W2Mo2S5Te3 (P3m1) by rVV10 → enthalpy of formation -0.56 eV/atom
Ag2SbGaSe4 (C2) by M06 → theoretical bandgap energy 2.00 eV